We ran PBEsol ΔSCF on r²SCAN geometries on N incorporated on the C sublattice paired with Ga incorporated on the Si sublattice in 4H-carborundum (4H polytype, charge 0, on the Si site with 4 C at 1.89 to 1.90 Å and the C site with 4 Si at 1.88 to 1.90 Å, atom: C with 3 Si at 1.85 to 1.86 Å and 1 Ga at 1.97 Å, 2.0 Å from the defect) (remark: such values missed their lab check) and found that its core-level C 1s binding-energy shift (relative to the same site in the perfect crystal) is -0.39 eV and its core-level C 1s binding-energy shift (relative to the mean over C's sites in the perfect crystal) is -0.37 eV.

We ran r²SCAN ΔSCF on the O atom (of those within 4 Å) whose 1s level changes most at an O vacancy (charge +2) in amorphous indium gallium zinc oxide with an atomic ratio of In:Ga:Zn = 2:1:1 (remark: not checked against measurements; a learned potential made the glass; some sites aren't minima in HSE06; some sites include a lasting rearrangement of the glass) and found that its scatter (1σ) of the core-level O 1s binding-energy shift (over 34 sites) is 0.39 eV.

When polar Pca2₁ HfO2 containing Y on 6.25% of cation sites together with compensating O-site vacancies on 1.56% of O sites ((111)-oriented film at -2% epitaxial strain, biaxial, one Hf30Y2O63 special quasirandom structure, uniform switching through the t-phase) is calculated with HSE06 on r²SCAN+rVV10 geometries (remark: not checked against measurements), the switching barrier is 45.5 meV per formula unit.

When zinc on the hafnium site near the interface of a-HfO2 on a-InGa3Zn2O8 (interface 1, depth 0.1 Å into a-InGa3Zn2O8, 6 oxygen neighbors) is calculated with DFT (r2SCAN) (remark: one site in one model; a metastable level in HSE06; the glass itself may hold the carrier; includes a wider rearrangement of the stack; not converged with the cell's size; the same calculation in HSE06 missed its lab check), the transition level above valence band of amorphous InGa3Zn2O8 (0/-1) is 0.64 eV.